HSE06 hybrid DFT run on rhombohedral Ce3Rh2 in R-3, #148 (remark: doubtful: it includes the strain energy of another functional's geometry) finished: E_f = -0.69 eV/atom
DFT (PBEsol) run on Ga7N2P2As3 in P1 finished: calculated widest DOS gap near the Fermi level E_F = 0.285 eV, calculated energy of the lowest unoccupied state relative to the highest occupied state = 0.285 eV
r2SCAN meta-GGA run on tetragonal Al2ScSi in I-4m2, #119, Pb-on-Si substitution, with 20% lead finished: density of states within about 0.4 eV of the Fermi energy = 0.348 states/eV per atom
r2SCAN meta-GGA run on monoclinic Al3Cu7(1 1 0) surface in C2/m, #12, slab thickness = 10.7 Å finished: electron work function = 4.51 eV
r2SCAN meta-GGA run on HfTaSnS6 in P3m1, Se substituting for S (site 3 of 6), 1 in 24 (remark: doubtful: it includes the strain energy of another functional's geometry) finished: substitutional energy = 0.27 eV
mTASK run on ullmannite-type BiIrSe(0 0 1) surface, slab thickness = 12.6 Å finished: calculated lowest direct bandgap = 0.647 eV
DFT (PBEsol) run on orthorhombic GeNiSiTi in Pmn2_1, #31 finished: density of states within about 0.2 eV of the Fermi energy = 0.324 states/eV per atom
DFT (PBEsol) run on tetragonal Fe5MnPd2Ti8 in I4/mmm, #139 finished: mass per unit volume = 7.327 g cm⁻³, mean nearest-neighbour distance = 2.554 Å, length of lattice vector a = 5.912 Å, unit-cell parameter c = 12.06 Å, mean Mn–neighbor distance (8 nearest neighbors) = 2.532 Å, mean Fe–neighbor distance (8 nearest neighbors) = 2.571 Å
DFT (PBEsol) run on CaZn4Ge3 in P4/mmm, neutral O interstitial, 32-atom cell (remark: doubtful) finished: density of states within about 0.4 eV of the Fermi energy = 0.215 states/eV per atom
DFT (PBEsol) run on rhombohedral Al4AsN2P in R3m, #160, neutral As-on-Al antisite (site 4 of 4), 32-atom supercell, referenced to the pure elements finished: formation energy = 3.09 eV
AM05 run on rhombohedral Co8NbZr3 in R3m, #160 (remark: doubtful: it includes the strain energy of another functional's geometry) finished: E_f = -0.31 eV/atom
DFT-LDA run on rhombohedral Bi2CaO4 in R-3m, #166, 2D form, 2 layers thick finished: cleaving energy = 0.29 J m-2
SevenNet-0+D3(BJ) (machine-learned potential) run on hexagonal TeZn in P6_422, #181, Ge-on-Zn substitution, 1 in every 12 substituted (remark: doubtful) finished: substitutional energy = 0.44 eV
HSE06 hybrid DFT run on tetragonal Rh3W(1 0 0) surface in I4/mmm, #139, slab thickness = 3.8 Å finished: density of states within about 0.2 eV of the Fermi energy = 0.792 states/eV per atom
r2SCAN meta-GGA run on Mg4HgPbSe4Te2 in Cm finished: atomic volume = 30.7 Å³/atom
TPSS run on cubic Ag4LaSn in F-43m, #216 finished: density of states within about 0.4 eV of the Fermi energy = 0.505 states/eV per atom
r²SCAN+rVV10 run on Sb2Se2Te in R3m, Re substituting for Sb (next to 6 Se), 25% Re finished: length of lattice vector a = 4.009 Å, unit-cell parameter c = 28.61 Å, average bond length at the dopant site (6 nearest neighbors) = 2.588 Å, ΔV/V (per-atom volumes) = -8.246 %
DFT-LDA run on cubic Al3Ti, Zr-on-Ti substitution, 1 in every 8 substituted finished: density of states within about 0.4 eV of the Fermi energy = 0.546 states/eV per atom
PBEsol+SOC run on monoclinic Cr3O8Zn2(1 0 0) surface in C2/m, #12, slab thickness = 9.5 Å finished: E_vac − E_CBM = 5.24 eV
r²SCAN+rVV10 run on FeCo5Ni12 in Cmmm, (100) surface, 10.4 Å film finished: density of states within about 0.2 eV of the Fermi energy = 0.901 states/eV per atom, spin polarisation of the electronic states near the Fermi level = -73.96 %, highest spin moment of any atom = 3.066 Bohr magnetons
DFT (PBEsol) run on tetragonal Mo5NbTi2 in I4/mmm, #139, neutral Mo-on-Nb antisite, simulation box of 32 atoms finished: density of states within about 0.4 eV of the Fermi energy = 0.940 states/eV per atom
DFT-LDA run on MoTe2, Nb-on-Mo substitution in a sheet, 1 in every 12 substituted finished: electron work function = 5.28 eV
HSE06 hybrid DFT run on orthorhombic Cl6KMn2Rb in Cmmm, #65 finished: magnetic moment = 1.00 Bohr magnetons per atom
r²SCAN+rVV10 run on BePbZn6S8 in Cm, neutral Be-on-Zn antisite (site 3 of 6), 32-atom cell, from the pure elements finished: formation energy = -0.21 eV
DFT-LDA run on hexagonal NiP2W in P6_3/mmc, #194 (remark: doubtful: it includes the strain energy of another functional's geometry) finished: E_f = -0.57 eV/atom
r²SCAN+SOC run on rhombohedral InRhSrZn in R3m, #160 finished: density of states within about 0.4 eV of the Fermi energy = 0.514 states/eV per atom
rev-vdW-DF2 run on monoclinic CrHfS2Te2 in P2/m, #10, 2D form, 2 layers thick finished: magnetic moment = 0.41 Bohr magnetons per atom
HSE06 hybrid DFT run on monoclinic As3In5P2 in C2, #5 finished: length of lattice vector a = 13.46 Å, lattice constant b = 6.024 Å, unit-cell parameter c = 9.522 Å, mass per unit volume = 5.232 g cm⁻³, mean nearest-neighbour distance = 2.585 Å, lattice parameter β (conventional cell) = 135.0 deg
DFT-LDA run on RuNi5Al6 in Cmmm, (010) surface, 12.3 Å film finished: density of states within about 0.2 eV of the Fermi energy = 0.514 states/eV per atom
optB86b-vdW run on monoclinic In2O7Si2 in C2/m, #12, Rh-on-In substitution, 1 in every 8 substituted finished: calculated widest DOS gap near the Fermi level E_F = 1.820 eV, calculated energy of the lowest unoccupied state relative to the highest occupied state = 1.820 eV
DFT (PBEsol) run on tetragonal AuBaSc in P4/nmm, #129 finished: density of states within about 0.2 eV of the Fermi energy = 1.460 states/eV per atom
HISS run on tetragonal MgPt8(1 1 0) surface in I4/mmm, #139, slab thickness = 17.6 Å (remark: doubtful: it includes the strain energy of another functional's geometry) finished: surface formation energy = 2.05 J m-2